Simulation summary

| Compound | Space group | Case | measured | Theory | Remark | Surface energy [J/m²] |
|---|---|---|---|---|---|---|
| Ti3S4 | P63/m | (0001) surface, 6.7 Å film | - | PET-MAD-S 1.6 (machine-learned potential) | - | 0.95 |
| InAs (110) | - | 10.9 Å film | surface energy 0.43 J/m² (single crystal, (110) face, indentation) | LDA | doubtful: it includes the strain energy of another functional's geometry | 0.63 |
| CoNiAl2 (100) | Pmma, orthorhombic | 8.1 Å film | - | BLYP | doubtful: it includes the strain energy of another functional's geometry | 1.16 |
| TiWC2 | R-3m | (11-20) surface, 9.1 Å film | - | PET-OMat-S (machine-learned potential) | - | 2.60 |
| WMo2 (10-10) | P-3m1, trigonal | 15.4 Å film | - | PBEsol | - | 3.33 |
| Cd2SnO4 (010) | Pbam, orthorhombic | 14.9 Å film | - | PBE+D3(BJ) | doubtful: it includes the strain energy of another functional's geometry | 1.19 |
| Cd2Zn2S3Te | P3m1 | (11-20) surface, 6.1 Å film | - | r2SCAN | doubtful: it includes the strain energy of another functional's geometry | 0.25 |
| cubic LiI (110) | - | 8.5 Å film | - | r2SCAN | - | 0.19 |
| B2 NiMn (110) | - | 12.2 Å film | - | PBEsol | - | 2.04 |
| CuAl4 (001) | I4/m, tetragonal | 3.9 Å film | - | PBE | doubtful: it includes the strain energy of another functional's geometry | 0.97 |
| TiSi (110) | Fm-3m, cubic | 5.4 Å film | - | PBE | - | 1.93 |
| ordered Hf0.5Ti0.5O2 (001) | C2/m, monoclinic | 6.5 Å film | - | r2SCAN | - | 0.68 |
| RuNiSi2 | P21 | (001) surface, 13.7 Å film | - | PBEsol | - | 2.14 |
| Fe2CoNi | I-4m2 | (100) surface, 5.2 Å film | - | PBEsol | - | 2.78 |
| hexagonal Li3P (11-20) | - | 4.2 Å film | - | SevenNet-l3i5+D3(BJ) (machine-learned potential) | - | 1.03 |
| WN (10-10) | P6_3mc, hexagonal | 7.6 Å film | - | PET-OMat-S (machine-learned potential) | - | 1.20 |
| PbSi2C3 (100) | Imm2, orthorhombic | 8.2 Å film | - | PW91 | doubtful: it includes the strain energy of another functional's geometry | 2.12 |
| TaWN2 (11-20) | P3m1, trigonal | 6.1 Å film | - | MACE-MPA-0 (machine-learned potential) | - | 1.07 |
| NaTl-type LiCd | Fd-3m | (111) surface, 7.8 Å film | - | PBE | - | 0.64 |
| Zn3S2Se (010) | Imm2, orthorhombic | 11.6 Å film | - | PBEsol | - | 0.53 |
| MnFe6 (100) | C2/m, monoclinic | 8.7 Å film | - | PBEsol | - | 3.09 |
| IrSbS (100) | Pmn2_1, orthorhombic | 7.7 Å film | - | PET-MAD-S 1.6 (machine-learned potential) | - | 1.57 |
| ordered Mg0.5Zn0.5O (100) | Cmmm, orthorhombic | 3.9 Å film | - | r2SCAN | - | 3.22 |
| blue gold (AuIn2) | - | (111) slab, 7.5 Å film | - | PBE | doubtful: it includes the strain energy of another functional's geometry | 0.46 |